First-principles data

With dielectric-dependent r2SCAN hybrid on r2SCAN geometries, we obtain for H interstitial at the As-core Lomer dislocation in gallium arsenide GaAs (No. 216) (Burgers vector 1/2⟨110⟩, line along ⟨110⟩, glide plane (001), core structure: 5/7 ring, one defect per 16.0 Å of line) (remark: the same calculation in r2SCAN missed its lab check in Si; may be much too strong, as the cell's other dislocations add to the shear; includes the potential of a charged line, which depends on the cell; the crystal between the cell's cores is strongly sheared) a binding energy of the defect to the dislocation, positive for attraction, Fermi level 47% of the way from VBM to CBM, charge state -1 at the core vs +1 in the bulk of 0.94 eV.

Calculations on Ga on Si's site at the C core of the 30° Shockley partial in SiC (F-43m) (Burgers vector 1/6⟨112⟩, line along ⟨110⟩, glide plane (111), core structure: glide set, with its core atoms paired along the line, one defect per 12.3 Å of line) with HSE06 on r2SCAN geometries (remark: the same calculation in r2SCAN missed its lab check in Si) yield a dislocation binding energy of the defect with charge -1, positive if attractive of 0.46 eV and a dislocation binding energy of the defect with charge 0, positive if attractive of 1.11 eV.

Calculations on Hf dopant on the Si lattice site at the Shockley partial with 30° between its line and Burgers vector in Si (No. 227) (Burgers vector 1/6⟨112⟩, line along ⟨110⟩, glide plane (111), core structure: glide set, with its core atoms paired along the line, one defect per 15.4 Å of line) with r2SCAN meta-GGA (remark: this method missed its lab check) yield a defect–dislocation interaction energy, attraction counted as positive, Fermi energy 0.14 eV above the valence band edge of 1.12 eV and a defect–dislocation interaction energy, attraction counted as positive, Fermi energy 0.73 eV above the valence band edge of 1.12 eV.

With HSE06 on r2SCAN geometries, we obtain for Ti_In substitutional defect at a 90° Shockley partial with P core in indium phosphide InP (No. 216) (Burgers vector 1/6⟨112⟩, line along ⟨110⟩, glide plane (111), core structure: glide set, with the double-period reconstruction, one defect per 16.7 Å of line) (remark: the same calculation in r2SCAN missed its lab check in Si) a defect–dislocation interaction energy, attraction counted as positive, Fermi energy 0.55 eV above the valence band edge of 0.16 eV and a defect–dislocation interaction energy, attraction counted as positive, Fermi energy 1.35 eV above the valence band edge of 0.59 eV.

With r2SCAN meta-GGA, we obtain for Ti_i at the core of the undissociated screw dislocation in Ge (No. 227) (Burgers vector 1/2⟨110⟩, line along ⟨110⟩, core structure: glide set, reconstructed with a double period, one defect per 16.1 Å of line) (remark: this method missed its lab check in Si; the core shifts or is rebuilt, so it depends on the defects' spacing; the clean dislocation would itself be charged) a binding energy of the defect to the dislocation, positive for attraction, Fermi level 48% of the way from VBM to CBM, charge state -1 at the core vs +1 in the bulk of 1.20 eV.

With dielectric-dependent r2SCAN hybrid on r2SCAN geometries, we obtain for the gallium vacancy in the gallium core of the Lomer dislocation in gallium phosphide GaP (No. 216) (Burgers vector 1/2⟨110⟩, line along ⟨110⟩, glide plane (001), core structure: 5/7 ring, one defect per 15.4 Å of line) (remark: the same calculation in r2SCAN missed its lab check in Si; may be much too strong, as the cell's other dislocations add to the shear; includes the potential of a charged line, which depends on the cell; the crystal between the cell's cores is strongly sheared; a neighbour fills the vacancy at the core or in the bulk) an Eb to the dislocation (Eb > 0 attractive), EF at midgap, q_core = +1, q_bulk = -2 of 2.44 eV.

Calculations on interstitial zinc at the 90° Shockley partial with an aluminum core in aluminum arsenide AlAs (No. 216) (Burgers vector 1/6⟨112⟩, line along ⟨110⟩, glide plane (111), core structure: glide set, with the double-period reconstruction, one defect per 16.1 Å of line) with dielectric-dependent r2SCAN hybrid on r2SCAN geometries (remark: the same calculation in r2SCAN missed its lab check in Si; includes the potential of a charged line, which depends on the cell) yield a dislocation binding energy of the defect with charge +2, positive if attractive of 1.68 eV.

Calculations on Cu_Al substitutional defect at a 30° Shockley partial with Sb core in aluminum antimonide AlSb (No. 216) (Burgers vector 1/6⟨112⟩, line along ⟨110⟩, glide plane (111), core structure: glide set, with its core atoms paired along the line, one defect per 17.5 Å of line) with r2SCAN meta-GGA (remark: this method missed its lab check in Si; includes the potential of a charged line, which depends on the cell) yield a defect–dislocation interaction energy, attraction counted as positive, Fermi energy 0.14 eV above the valence band edge of 0.80 eV and a defect–dislocation interaction energy, attraction counted as positive, Fermi energy 0.78 eV above the valence band edge of 0.59 eV.